Simulation summary

Task: estimate the PBEsol result for tetragonal K<sub>4</sub>InBr<sub>5</sub> (No. 87).
Answer: computed max. energy gap near E<sub>F</sub> 2.816 eV and computed occupied-unoccupied gap 2.816 eV

Q: What does r2SCAN give for the (11-20) facet of hexagonal Ti2PtAgAl2 (No. 187) (8.8 Å thick film)?
A: The surface energy is 1.74 J m⁻².